First-principles data

HSE06 hybrid DFT gives a neutral Ir-on-Si antisite defect (site 2 of 2) in ordered Sr0.5Ca0.5IrSi (P4mm) (24-atom cell, chemical potentials of the pure elements) (remark: doubtful: it includes the strain energy of another functional's geometry) an energy of formation of 2.88 eV.

PET-MAD-S 1.6+D3(BJ) (machine-learned potential) predicts that a neutral Se vacancy (next to 4 Zn) in Be2CdZn2Se5 (R3m) (40-atom cell, from the pure elements) has an energy of formation of 4.08 eV.

r2SCAN+SOC gives a neutral Zn-on-vanadium antisite defect in V2Ir3Zn (P4/mmm) (24-atom cell, chemical potentials of the pure elements) (remark: doubtful: it includes the strain energy of another functional's geometry) an energy of formation of 0.64 eV.

PET-OMAD-S (machine-learned potential) predicts that a neutral Al vacancy defect (site 1 of 4) in Ti2TaRuAl4 (Pmm2) (32-atom cell, chemical potentials of the pure elements) has an energy of formation of 2.54 eV.

r2SCAN-L gives a neutral C vacancy defect (site 1 of 3) in ordered Hf0.25Ti0.75MoC2 (P2/m) (32-atom cell, chemical potentials of the pure elements) (remark: doubtful: it includes the strain energy of another functional's geometry) an energy of formation of -0.03 eV.

DFT (PBEsol) gives a neutral N interstitial in Ti3Ta3C4Si2 (P-3m1) (48-atom cell, chemical potentials of the pure elements) an energy of formation of -1.20 eV.

MACE-MPA-0 (machine-learned potential) gives a neutral Ti vacancy defect in TiNiSi (P-62m) (27-atom cell, chemical potentials of the pure elements) an energy of formation of 2.69 eV.

mBEEF gives a neutral Ta interstitial in Ta2AlC (R3m) (28-atom cell, from the pure elements) (remark: doubtful: it includes the strain energy of another functional's geometry) an energy of formation of 2.90 eV.